[ωB97M-V//r2SCAN+rVV10] amorphous SiO2 with 4.1 OH per nm², Ge2H6 adsorbed, 1.45 nm² cell (remark: not checked against measurements; one patch of a glass that a learned potential made; the slab has a lower form): ΔE_ads for the molecularly adsorbed state (negative = stable) = -0.58 eV
[rev-vdW-DF2//r2SCAN+rVV10] NH₂/NH-terminated amorphous Si₃N₄ (4.3 NH₂/nm², 4.3 NH/nm²), tetrakis(dimethylamido)molybdenum adsorbed on a full inhibitor layer of acetic acid (bound by AcOH + NH2* → C2H3O2* + NH3; 4.3 per nm²), less one molecule per cell,, 1.16 nm² supercell (remark: not checked against measurements; one patch of a glass that a learned potential made; the slab has a lower form): ΔE_ads for the molecularly adsorbed state (negative = stable) = -0.67 eV